DFT results

Mo(N(CH3)2)4 coadsorbed with 10.8 H per nm² on Mo(321), supercell area of 1.67 nm² by rev-vdW-DF2 -> shortest Mo_ads–Mo_surf distance 2.63 angstrom, closest N(ads)–Mo(surf) contact 2.14 angstrom, max. Mo-N bond length (adsorbate) 2.14 angstrom, max. C-N bond length (adsorbate) 1.48 angstrom